crystal & system & functional & remark & result \\
\hline
dissociation step cyclo[CH(SiCl3)CHCHCHCH]_ads → Cp_ads + SiCl3_ads on a tetragonal MoSi2(112) slab terminated by Si & - & optB88-vdW//rev-vdW-DF2 & the same calculation in rev-vdW-DF2 missed its lab check; the saddle is mainly another motion than the bond's breaking & transition-state energy relative to the adsorbed reactant 1.62 eV; transition-state energy relative to the gas-phase reactant -0.36 eV \\
am-SiO2 with a surface OH concentration of 4.1 per nm² & N atom (bonded to 2 C and Zr, and to Si of the surface) of intact adsorbed Zr(NMe2)4, adsorbed at an areal density of 0.69/nm² & r2SCAN+rVV10 & one small patch, and a learned potential made the glass; the surface is metastable, as it has a lower form; at best metastable, as a reacted form is lower & interatomic distance between bonded N and C atoms 1.47 Å; interatomic distance between bonded N and Zr atoms 2.32 Å; adsorbate–surface N–Si bond length 1.93 Å; height z (z = 0 at the top heavy atom of the adsorbate-free surface) 0.5 Å \\